NbRuGe (P-6m2) by r²SCAN → elastic constant C13 98.10 GPa, elastic constant C33 384.8 GPa, elastic constant C44 67.23 GPa, Poisson's ratio (Hill average) 0.321, longitudinal speed of sound in a polycrystal 5.978 km/s, transverse speed of sound in a polycrystal 3.067 km/s
Nb2Ir2GaBi (I-42d) by DFT-LDA → volume 19 Å³ per atom